First-principles data

thermal ALD of Rh on Rh(111) from Rh(Me-amd)(CO)2, then O2, then CH3OH, doses: 10 Pa for 2 s then 100 Pa for 10 s then 100 Pa for 10 s, with 5 s purges, Me-amd: N,N'-dimethylacetamidinate by a mean-field microkinetic model on rev-vdW-DF2 (worse than guessing on published processes) (remark: this model missed its lab check; the model has no sink for the precursor's carbon, so any that stays limits growth; rests on which adsorbates are assumed to crowd each other; the precursor may go on decomposing, so the real window may end far lower; the film may be impure) -> onset temperature of the ALD window in a scan from 50 to 400 °C 275 °C
thermal ALD Ir on Ir(211) (metal precursor Ir(MeCp)(COD), reactant gas N2H4), doses: 10 Pa for 2 s then 100 Pa for 10 s, with 5 s purges, cod: 1,5-cyclooctadiene by a mean-field microkinetic model on optB88-vdW//rev-vdW-DF2 (worse than guessing on published processes) (remark: this model missed its lab check; every site acts as a step edge in the model; the precursor already loosens a ligand as it lands; the model has no sink for the precursor's carbon, so any that stays limits growth; near this end, the cycles swing, perhaps falsely, and their mean is taken) -> onset temperature of the ALD window in a scan from 50 to 400 °C 350 °C
plasma-free (thermal) ALD of Mo on Mo(110) (pulse order: CpMo(CO)2(π-allyl), O2, CH3OH), doses: 10 Pa for 2 s then 100 Pa for 10 s then 100 Pa for 10 s, with 5 s purges by a mean-field microkinetic model on RPBE//rev-vdW-DF2 (worse than guessing on published processes) (remark: this model missed its lab check; the precursor already loosens a ligand as it lands; the model has no sink for the precursor's carbon, so any that stays limits growth; saturation is unsure, as dense layers rebuild the surface) -> onset temperature of the ALD window in a scan from 50 to 400 °C 175 °C
ABC-type thermal ALD of Ru on Ru(0001) (A = RuCl4, B = NH3, C = H2), doses: 10 Pa for 2 s then 100 Pa for 10 s then 100 Pa for 10 s, with 5 s purges by a mean-field microkinetic model on rev-vdW-DF2 (worse than guessing on published processes) (remark: this model missed its lab check; rests on which adsorbates are assumed to crowd each other; by-products leave only because the model's crowding weakens their binding) -> onset temperature of the ALD window in a scan from 50 to 400 °C 175 °C, highest temperature of the ALD window, scanned from 50 to 400 °C 225 °C
thermal atomic layer deposition of MoSi2 from MoF5, followed by SiH4 and then H2, on the Si-terminated (112) surface of tetragonal MoSi2, doses: 10 Pa for 2 s then 100 Pa for 10 s then 100 Pa for 10 s, with 5 s purges by a mean-field microkinetic model on optB88-vdW//rev-vdW-DF2 (worse than guessing on published processes) (remark: this model missed its lab check; growth from the precursor alone may be false; saturation is unsure, as dense layers rebuild the surface; a dose's limit may be the assumed depth at some temperatures; near this end, growth that counts as self-limited may still rise with the dose) -> onset temperature of the ALD window in a scan from 50 to 400 °C 325 °C, highest temperature of the ALD window, scanned from 50 to 400 °C 400 °C
ABC-type thermal ALD of IrSi (A = IrF6, B = SiH4, C = H2) on Si-terminated IrSi(011) (cell axes b < a < c), doses: 10 Pa for 2 s then 100 Pa for 10 s then 100 Pa for 10 s, with 5 s purges by a mean-field microkinetic model on optB88-vdW//rev-vdW-DF2 (worse than guessing on published processes) (remark: this model missed its lab check; saturation is unsure, as dense layers rebuild the surface; a dose's limit may be the assumed depth at some temperatures; near this end, the outcome rests on a by-product's vapour pressure, which is very unsure) -> onset temperature of the ALD window in a scan from 50 to 400 °C 75 °C, highest temperature of the ALD window, scanned from 50 to 400 °C 75 °C
thermal ALD of RhAl on Al/Rh-terminated RhAl(110) from RhCp(CO)2, then Al(CH3)2Cl, then H2, doses: 10 Pa for 2 s then 100 Pa for 10 s then 100 Pa for 10 s, with 5 s purges by a mean-field microkinetic model on optB88-vdW//rev-vdW-DF2 (worse than guessing on published processes) (remark: this model missed its lab check; the model has no sink for the precursor's carbon, so any that stays limits growth) -> onset temperature of the ALD window in a scan from 50 to 400 °C 275 °C
AB-type thermal ALD process (A = [RhCl(PF3)2]2, B = SiH3Cl) for RhSi on Si-terminated RhSi(011) in the MnP structure (lattice constants b < a < c), doses: 10 Pa for 2 s then 100 Pa for 10 s, with 5 s purges by a mean-field microkinetic model on RPBE//rev-vdW-DF2 (worse than guessing on published processes) (remark: this model missed its lab check; growth from the precursor alone may be false; some by-products' volatility is assumed; saturation is unsure, as dense layers rebuild the surface; a dose's limit may be the assumed depth at some temperatures) -> onset temperature of the ALD window in a scan from 50 to 400 °C 275 °C, highest temperature of the ALD window, scanned from 50 to 400 °C 400 °C
thermal ALD cycle CoCl2 → purge → SiHCl3 → purge → H2 → purge for CoSi on the Co/Si-terminated (100) surface of CoSi, doses: 10 Pa for 2 s then 100 Pa for 10 s then 100 Pa for 10 s, with 5 s purges by a mean-field microkinetic model on r2SCAN+rVV10//rev-vdW-DF2 (worse than guessing on published processes) (remark: this model missed its lab check; growth from the precursor alone may be false; some by-products' volatility is assumed; the slab's lower magnetic state isn't used; a dose's limit may be the assumed depth at some temperatures) -> onset temperature of the ALD window in a scan from 50 to 400 °C 225 °C, highest temperature of the ALD window, scanned from 50 to 400 °C 300 °C
thermal ALD of NiSi2 on Si-terminated NiSi2(111) from NiCl2, then SiH3N(CH3)2, doses: 10 Pa for 2 s then 100 Pa for 10 s, with 5 s purges by a mean-field microkinetic model on optB88-vdW//rev-vdW-DF2 (worse than guessing on published processes) (remark: this model missed its lab check; growth from the precursor alone may be false; some by-products' volatility is assumed; saturation is unsure, as dense layers rebuild the surface; a dose's limit may be the assumed depth at some temperatures) -> onset temperature of the ALD window in a scan from 50 to 400 °C 175 °C, highest temperature of the ALD window, scanned from 50 to 400 °C 300 °C
NbSi2 film grown by thermal ALD from sequential NbCl5 and Si2H6 exposures, in that order, on Si-terminated NbSi2(10-12), doses: 10 Pa for 2 s then 100 Pa for 10 s, with 5 s purges by a mean-field microkinetic model on RPBE//rev-vdW-DF2 (worse than guessing on published processes) (remark: this model missed its lab check; some by-products' volatility is assumed; saturation is unsure, as dense layers rebuild the surface; a dose's limit may be the assumed depth at some temperatures) -> onset temperature of the ALD window in a scan from 50 to 400 °C 200 °C, highest temperature of the ALD window, scanned from 50 to 400 °C 400 °C
thermal ALD of Co on Co(0001) from CoCl2, then O2, then H2, doses: 10 Pa for 2 s then 100 Pa for 10 s then 100 Pa for 10 s, with 5 s purges by a mean-field microkinetic model on RPBE//rev-vdW-DF2 (worse than guessing on published processes) (remark: this model missed its lab check; growth may be false or begin too cold, as the functionals may put it too far downhill) -> onset temperature of the ALD window in a scan from 50 to 400 °C 125 °C, highest temperature of the ALD window, scanned from 50 to 400 °C 325 °C